Computed values

At the PBEsol level, the (101) surface of Cs2VCl4Br2 (I4/mmm) (11.9 Å film) shows a net spin moment of 0.11 μB/atom.
At the HISS level, La3GdCd12 (P-6m2, no. 187) shows a net spin moment of 0.47 μB/atom.
At the PBEsol level, the (111) surface of CoPt3 (Pm-3m) (11.1 Å film) shows a net spin moment of 0.72 μB/atom.
According to r2SCAN, YFe4Si2(1 0 0) surface (P4_2/mnm, no. 136) (7.0 Å film) has a net spin moment of 1.43 μB/atom.
According to r2SCAN, La3Co3Sb(0001) surface (P6_3/m, no. 176) (4.2 Å film) has a net spin moment of 0.00 μB/atom.
According to HSEsol, CoCrAs2(1 0 0) surface (Pmn2_1, no. 31) (6.9 Å film) has a net spin moment of 1.01 μB/atom.
According to vdW-DF2, Ir2CoPt (P4mm, no. 99) (remark: doubtful) has a net spin moment of 0.29 μB/atom.
At the PBEsol+SOC level, V5CrPd2 (P-4m2, no. 115) (remark: doubtful) shows a net spin moment of 0.08 μB/atom.
According to PBEsol+SOC, zircon-type SmCrO4 has a net spin moment of 0.99 μB/atom.
At the r2SCAN level, FeIr4Zn(1 0 1) surface (P4/mmm, no. 123) (10.5 Å film) (remark: not the ground state) shows a net spin moment of 0.61 μB/atom.
At the r²SCAN+rVV10 level, the (110) surface of Fe2Co (I4/mmm) (9.9 Å film) shows a net spin moment of 2.50 μB/atom.
At the HSE06 level, FeCu8(0 0 1) surface (I4/mmm, no. 139) (3.5 Å film) (remark: not the ground state) shows a net spin moment of 0.39 μB/atom.
At the WC level, FeAl2Cd4 (C2/m, no. 12) shows a net spin moment of 0.19 μB/atom.
At the LDA level, MgLa3Ce3Sn (P-4m2, no. 115) shows a net spin moment of 0.23 μB/atom.
At the PBEsol level, Zr2Fe3Si(10-10) surface (P6_3/mmc, no. 194) (8.5 Å film) shows a net spin moment of 0.71 μB/atom.
According to HSE06, Ir3CoSi2(1 1 0) surface (Pmc2_1, no. 26) (10.4 Å film) has a net spin moment of 0.29 μB/atom.